First-principles data

InHBr(0 1 0) slab in C2/m, d<sub>slab</sub> = 13.1 Å; TM (remark: doubtful: it includes the strain energy of another functional's geometry); surface energy: 0.14 J/m2